DFT results

We ran TASK on N substituting for O together with added H near the amorphous SiO2/amorphous InGaZnO4 interface (structural model 2) (1.5 Å into the amorphous InGaZnO4 from interface 1) (remark: one site in one model; a metastable level in HSE06; the glass itself may hold the carrier; the passivant doesn't stay bonded at the defect; includes a wider rearrangement of the stack; an unsure charge correction; its depth differs with its charge; the same calculation in HSE06 missed its lab check) and found that its trap energy ET − EV for the +2/+1 transition, with respect to the a-InGaZnO4 valence band is 0.48 eV.

When Sn substituting for Ga, with F added, near the a-Al2O3/a-InGaZnO4 interface (0.6 Å into the amorphous InGaZnO4 from interface 1) is calculated with TASK (remark: one site in one model; one charge is only metastable; the glass itself may hold the carrier; includes a wider rearrangement of the stack; the same calculation in HSE06 missed its lab check), the trap energy ET − EV for the +2/+1 transition, with respect to the a-InGaZnO4 valence band is -0.26 eV, the trap energy ET − EV for the +2/0 transition, with respect to the a-InGaZnO4 valence band is -0.28 eV and the trap energy ET − EV for the +1/0 transition, with respect to the a-InGaZnO4 valence band is -0.30 eV.

When Si_Hf defect near the interface between amorphous HfO2 and the amorphous InGaZnO4 beneath it (2.5 Å into the amorphous HfO2 from interface 2, at a site bonded to 6 O) is calculated with TASK (remark: one site in one model; a metastable level in HSE06; the glass itself may hold the carrier; includes a wider rearrangement of the stack; the same calculation in HSE06 missed its lab check), the trap energy ET − EV for the +2/+1 transition, with respect to the a-InGaZnO4 valence band is 0.83 eV.